Simulation summary

Calculations on ordered Si$_{0.5}$Sn$_{0.5}$ in Cm (biaxially strained by +2% in the (010) plane) with GGA-PBE yield a N(E) within ~0.2 eV of E$_F$ of 0.077 states/eV per atom, an elastic strain energy of 7.737 meV per atom and an average in-plane stress (tensile positive) of 2.075 GPa.
With GGA-PBE, we obtain for 211 MAX phase Ti$_2$AlC (at 12 GPa) a N(E) within ~0.2 eV of E$_F$ of 0.345 states/eV per atom.
With GGA-PBEsol, we obtain for TiSi in Cmmm (+2% uniaxial deformation along [010], cell otherwise fixed) a N(E) within ~0.2 eV of E$_F$ of 0.591 states/eV per atom, an elastic strain energy of 3.008 meV per atom and a σ (uniaxial, tension positive) of 3.082 GPa.
With LAK, we obtain for MoTiN$_2$ in P4/mmm a N(E) within ~0.2 eV of E$_F$ of 0.566 states/eV per atom and an average Fermi velocity of 5.536 10⁵ m/s.
Calculations on PbBi$_2$RuO$_6$ in Pmm2 with r²SCAN yield a N(E) within ~0.2 eV of E$_F$ of 0.176 states/eV per atom.
Calculations on β1-NiZn in P4/mmm (-3% [100] uniaxial strain) with DFT-LDA yield a N(E) within ~0.2 eV of E$_F$ of 0.322 states/eV per atom.
With WC, we obtain for Nb3Mo3CoAg in R3 (+1.5% biaxial strain in the (0001) plane) a N(E) within ~0.2 eV of E$_F$ of 1.173 states/eV per atom, a DOS spin polarization near E$_F$ of 9.68 % and a maximum local spin moment of 0.940 Bohr magnetons.
Calculations on delta-WN (-0.5% [1-100] uniaxial strain) with r²SCAN yield a N(E) within ~0.2 eV of E$_F$ of 0.495 states/eV per atom, an average Fermi velocity of 7.287 10⁵ m/s, an elastic strain energy of 0.449 meV per atom and a σ (uniaxial, tension positive) of -2.576 GPa.
With GGA-PBEsol, we obtain for V$_2$HfTa$_2$C$_5$ in Immm (biaxially strained by -1.6% in the (010) plane) (remark: doubtful: the k-mesh, or the interpolation on it, may be too coarse) a N(E) within ~0.2 eV of E$_F$ of 0.372 states/eV per atom.
Calculations on W3Mo in R-3m (+1.2% biaxial strain in the (11-20) plane) with GGA-PBE yield a N(E) within ~0.2 eV of E$_F$ of 0.498 states/eV per atom, an average Fermi velocity of 7.419 10⁵ m/s, an elastic strain energy of 6.940 meV per atom and an average in-plane stress (tensile positive) of 5.812 GPa.
With GFN1-xTB (tight binding), we obtain for AuC$_6$ in P6/mmm (at 3 GPa) (remark: doubtful: it relaxed to a cell whose proportions differ from the given one's by over 8%) a N(E) within ~0.2 eV of E$_F$ of 0.279 states/eV per atom.
With GGA-PBEsol, we obtain for NiAl$_2$ in Immm (biaxially strained by -2.4% in the (001) plane) a N(E) within ~0.2 eV of E$_F$ of 0.283 states/eV per atom, an average Fermi velocity of 7.428 10⁵ m/s, an elastic strain energy of 5.910 meV per atom and an average in-plane stress (tensile positive) of -2.616 GPa.
With GGA-PBE, we obtain for PbGe in F-43m a N(E) within ~0.2 eV of E$_F$ of 0.203 states/eV per atom and an average Fermi velocity of 7.900 10⁵ m/s.
With TPSS, we obtain for Ge$_5$C$_3$ in Pmm2 a N(E) within ~0.2 eV of E$_F$ of 0.107 states/eV per atom.
With GGA-PBE, we obtain for Hg$_2$AuBi in F-43m (at 3 GPa) a N(E) within ~0.2 eV of E$_F$ of 0.506 states/eV per atom and an average Fermi velocity of 8.002 10⁵ m/s.
With r²SCAN, we obtain for ReMoO$_6$ in P4/mmm (at 2.5 GPa) a N(E) within ~0.2 eV of E$_F$ of 0.157 states/eV per atom.
Calculations on TiPt$_2$NiSi$_4$ in Pm (+2% uniaxial deformation along [010], cell otherwise fixed) with DFT-LDA yield a N(E) within ~0.2 eV of E$_F$ of 0.580 states/eV per atom.
Calculations on LiAu$_2$ in P-3m1 with DFT-LDA yield a N(E) within ~0.2 eV of E$_F$ of 0.254 states/eV per atom and an average Fermi velocity of 11.89 10⁵ m/s.
With GGA-PBEsol, we obtain for SrCeH$_6$ in R-3m ([0001]–[1-100] shear strain: +3.38%) (remark: doubtful) a N(E) within ~0.2 eV of E$_F$ of 0.338 states/eV per atom and a DOS spin polarization near E$_F$ of 57.97 %.
Calculations on PdPtGeSi in Pm with r²SCAN yield a N(E) within ~0.2 eV of E$_F$ of 0.271 states/eV per atom.
Calculations on Ta$_2$RuN$_3$ in P-6 (constrained to the Ta$_2$NbN$_3$ lattice) with GGA-PBEsol yield a N(E) within ~0.2 eV of E$_F$ of 0.676 states/eV per atom.
Calculations on C54 TiSi$_2$ (biaxially strained by +2.25% in the (001) plane, cell otherwise fixed) with GGA-PBE yield a N(E) within ~0.2 eV of E$_F$ of 0.379 states/eV per atom and an average in-plane stress (tensile positive) of 6.525 GPa.
With GGA-PBE, we obtain for Ti$_6$GaBSb in P-6 (-1% [0001] uniaxial strain) a N(E) within ~0.2 eV of E$_F$ of 0.659 states/eV per atom, an elastic strain energy of 0.944 meV per atom and a σ (uniaxial, tension positive) of -1.581 GPa.
Calculations on CaAl$_2$ in I4/mmm (constrained to the CaMg$_2$ lattice) with GGA-PBEsol yield a N(E) within ~0.2 eV of E$_F$ of 0.492 states/eV per atom.
With PBE+D4, we obtain for Li$_3$Mg in Fm-3m a N(E) within ~0.2 eV of E$_F$ of 0.507 states/eV per atom, an average Fermi velocity of 7.922 10⁵ m/s, a Voigt–Reuss–Hill shear modulus of 7.70 GPa, a Hill-averaged Young's modulus of 20.67 GPa, an elastic tensor component C$_{11}$ of 24.78 GPa and an elastic tensor component C$_{12}$ of 20.31 GPa.
With GGA-PBEsol, we obtain for LaIn$_3$ in Pm-3m (remark: doubtful) a N(E) within ~0.2 eV of E$_F$ of 0.525 states/eV per atom and an average Fermi velocity of 5.814 10⁵ m/s.
With LAK, we obtain for RhIrO$_4$ in Cmmm ([100]–[001] shear strain: +3.38%) a N(E) within ~0.2 eV of E$_F$ of 0.514 states/eV per atom.
With r²SCAN, we obtain for L12 PdCu3 in Pm-3m (started as P4/mmm (form 2)) a N(E) within ~0.2 eV of E$_F$ of 0.344 states/eV per atom.
With r²SCAN, we obtain for InAlNSb in P3m1 ([11-20]–[1-100] shear strain: +3%) a N(E) within ~0.2 eV of E$_F$ of 0.201 states/eV per atom.
Calculations on In4S3Te3 in R3m with DFT-LDA yield a N(E) within ~0.2 eV of E$_F$ of 0.333 states/eV per atom.
With GGA-PBEsol, we obtain for TaWMo2C4 in P3m1 (on the lattice of TaWMo2N4) a N(E) within ~0.2 eV of E$_F$ of 0.365 states/eV per atom.
Calculations on Lu$_2$AsBi in R-3m (constrained to the Lu$_2$PBi lattice) with SCAN yield a N(E) within ~0.2 eV of E$_F$ of 0.195 states/eV per atom and an average Fermi velocity of 7.276 10⁵ m/s.